r2SCAN run on AlIn2Se2S, two-dimensional crystal (remark: doubtful) finished: electron affinity (EA) = 3.9 eV
PBEsol run on SrCaTi2O6 in I-42m, (100) surface, 10.9 Å film finished: electron affinity (EA) = 3.4 eV
PBE run on diamond cubic Si (110), 9.7 Å layer with hydrogen surface passivation finished: electron affinity (EA) = 3.6 eV
PBE run on In3AlGa2Se6, two-dimensional crystal (remark: doubtful) finished: electron affinity (EA) = 4.5 eV
PBE run on Cd2SbPS6, neutral V_S (3-fold site) in a sheet, 30-atom supercell (remark: doubtful) finished: electron affinity (EA) = 4.6 eV
PBE+D3(BJ) run on GaAlP2 (11-20) in R3m, 7.8 Å slab finished: electron affinity (EA) = 4.2 eV
PBE run on zincblende SiSn (110), 10.6 Å layer with hydrogen surface passivation finished: electron affinity (EA) = 3.5 eV
HSE06@PBE run on fluorite CdF2 (111) in Fm-3m, 9.5 Å slab finished: electron affinity (EA) = 4.9 eV; vs experimental value: CdF2 (fluorite, Fm-3m): electron affinity 4 eV (single crystal, photoemission yield)